Computed values

tetragonal Ti3MoRu2 (110) surface [P4/mmm], 8.7 Å thick film | DFT (r2SCAN) | mean nearest-neighbour distance: 2.601 Å | height difference between the highest and lowest nuclei in the film: 6.693 Å | shortest nearest-neighbor distance: 2.540 Å
tetragonal SnHg3Se4 [I-42m] | hybrid DFT (HSE06) | average volume per atom: 31.6 Å3/atom